Computed values

- MnSb4 (P21/c): r2SCAN+rVV10 largest atomic moment 4.13 μB, magnetisation 0.00 T, size of the spin polarisation at Fermi level 0.0 %, lead of parallel spins over the best other order -11 meV per magnetic atom
- Ta2W4GeB (Pmmm): r2SCAN formation energy 0.17 eV/atom
- ScHI (R-3m): vdW-DF3-opt2 volume 19.7 Å³/atom
- CsZnScS3 (Cmcm), start: HSE06: derived from G0W0 from HSE06 widening of HSE06's gap by G0W0 0.89 eV
- Cu3Mn2O6 (P-1): r2SCAN+rVV10 formation energy -1.37 eV/atom
- NaAgHgO2 (Cmcm): r2SCAN+rVV10 density 7.98 g/cm³, cohesive energy 2.85 eV/atom, states at Fermi level 0.114 per eV per atom
- Nb3SeBr7 (P3m1): r2SCAN+rVV10 density 5.37 g/cm³, energy above competing phases -55 meV/atom, cohesive energy 4.19 eV/atom
- CuNiCo3O8 (Cm): r2SCAN+U volume 9.8 Å³/atom
- Ta2IrB2 (Pnnm), non-spin-polarized: PBE volume 12.0 Å³/atom
- sulfur dibromide (Cc): r2SCAN+D4 net magnetic moment 0.00 μB/atom
- Co5Mn2O8 (Immm): r2SCAN+U density 5.71 g/cm³, energy above competing phases 32 meV/atom
- Mg3Ni2As (Fd-3m): r2SCAN density 4.80 g/cm³, energy above competing phases 102 meV/atom, cohesive energy 3.20 eV/atom, states at Fermi level 0.19 per eV per atom
- SrHSeBr (C2/m): HSE06 calculated least direct gap 4.27 eV
- TlRa2TaO6 (Fm-3m): HSE06 calculated least direct gap 3.78 eV
- KBaTaS4 (I-4): r2SCAN density 3.72 g/cm³, energy above competing phases 121 meV/atom, cohesive energy 4.84 eV/atom
- LiLaSe2 (R-3m): r2SCAN density 4.83 g/cm³, energy above competing phases 32 meV/atom, cohesive energy 4.61 eV/atom
- potassium tetrafluorogallate (Cmc21): r2SCAN shear modulus 20 GPa, Young's modulus 53 GPa
- Pb2MnTcO6 (P63mc): r2SCAN+rVV10 volume 12.8 Å³/atom
- monoclinic fergusonite lutetium niobate: r2SCANh calculated band gap 5.03 eV
- BaYCo2O5 (P4/mmm): r2SCAN+U formation energy -2.38 eV/atom
- calcium fluoroberyllate (I41/a): PBEsol, fully quasi-harmonic mean linear thermal expansion at 300 K in the full quasi-harmonic approximation by PBEsol 17.9 10⁻⁶/K
- Cs2PdBr5 (I4mm): HSEsol largest atomic moment 0.41 μB, magnetisation 0.00 T, lead of parallel spins over the best other order -8 meV per magnetic atom
- KPdO2(NO3) (P3): r2SCAN formation energy -0.80 eV/atom
- AgCuB2S4 (Pc): HSEsol net magnetic moment 0.00 μB/atom
- CsCo4S4 (Cmmm): r2SCAN largest atomic moment 1.97 μB, magnetisation 0.28 T, size of the spin polarisation at Fermi level 100 %, lead of parallel spins over the best other order -58 meV per magnetic atom
- Sr2CoN2 (I4/mmm), double counting: following, kelvin: 1200: PBEsol+DMFT at 1200 K, paramagnetic paramagnet's gap by DMFT 1.8 eV, paramagnet's largest lasting local moment along one axis by DMFT 2.7 μB, largest instantaneous local moment along one axis by DMFT 2.83 μB
- Sm2CrN3 (Immm): PBE formation energy -1.11 eV/atom
- SrNi4PtSb3 (Amm2): r2SCAN net magnetic moment 0.00 μB/atom
- MnRhTe (P4/nmm): the learned potential PET-OMATPES, at its own relaxed structure and not DFT's volume in a learned potential, at its own relaxed structure 19.03 Å³ per atom, formation energy in a learned potential, at its own relaxed structures -0.368 eV per atom, energy above rivals in a learned potential, at its own relaxed structures 167 meV per atom
- PdSeCl (C2/m): r2SCAN+rVV10 net magnetic moment 0.00 μB/atom
- Na6Ru3O10 (C2): r2SCAN density 4.47 g/cm³, energy above competing phases 36 meV/atom, cohesive energy 4.33 eV/atom
- Ni5V2O10F2 (C2): r2SCAN+rVV10 formation energy -1.84 eV/atom